RbAgO in I4/mmm, no. 139 was studied in r2SCAN+rVV10, where its ρ equals 4.89 g cm⁻³, its energy above the lowest-energy combination of other phases equals -36 meV per atom and its cohesion energy equals 3.14 eV per atom. YBiCu2S4 in P3m1, no. 156 was studied in DFT-r2SCAN, where its ρ equals 5.49 g cm⁻³, its energy above the lowest-energy combination of other phases equals 21 meV per atom and its cohesion energy equals 4.21 eV per atom. As measured, K2SO4 (Pnma) has a density of 2.662 g/cm³ (specific gravity). β-K2SO4 was studied in DFT-r2SCAN, where its ρ equals 2.69 g cm⁻³, its energy above the lowest-energy combination of other phases equals -201 meV per atom and its cohesion energy equals 4.34 eV per atom. Within DFT-r2SCAN, K2Au in Fm-3m, no. 225 is found to have a ρ of 3.65 g cm⁻³, a cohesion energy of 1.89 eV per atom and an electronic density of states at the Fermi level N(EF) of 0.60 per eV per atom. LiOs2Be7Si2 in P3m1, no. 156 was studied in DFT-PBEsol, where its ρ equals 7.42 g cm⁻³ and its electronic density of states at the Fermi level N(EF) equals 0.34 per eV per atom. Within DFT-r2SCAN, NaGa2AlF6 in Fm-3m, no. 225 is found to have a ρ of 3.79 g cm⁻³, an energy above the lowest-energy combination of other phases of 179 meV per atom and a cohesion energy of 4.33 eV per atom. Li2AuBi in Fm-3m, no. 225 was studied in DFT-r2SCAN, where its ρ equals 9.65 g cm⁻³, its energy above the lowest-energy combination of other phases equals 63 meV per atom, its cohesion energy equals 2.65 eV per atom and its electronic density of states at the Fermi level N(EF) equals 0.30 per eV per atom. KCuCl2 in I-42m, no. 121 was studied in DFT-r2SCAN, where its ρ equals 2.75 g cm⁻³ and its energy above the lowest-energy combination of other phases equals 15 meV per atom. Within r2SCAN+rVV10, In2HfF6 in P-3m1, no. 164 is found to have a ρ of 5.57 g cm⁻³ and a cohesion energy of 4.99 eV per atom. Within DFT-r2SCAN, Sr2CaPbO4 in Fmm2, no. 42 is found to have a ρ of 6.06 g cm⁻³, an energy above the lowest-energy combination of other phases of 43 meV per atom and a cohesion energy of 5.04 eV per atom. BiZr3F15 in R3m was studied in DFT-r2SCAN, where its ρ equals 4.76 g cm⁻³, its energy above the lowest-energy combination of other phases equals 21 meV per atom and its cohesion energy equals 5.43 eV per atom. Within r2SCAN+rVV10, CsRhGe in P4/nmm is found to have a ρ of 6.35 g cm⁻³, a cohesion energy of 4.00 eV per atom and an electronic density of states at the Fermi level N(EF) of 0.185 per eV per atom.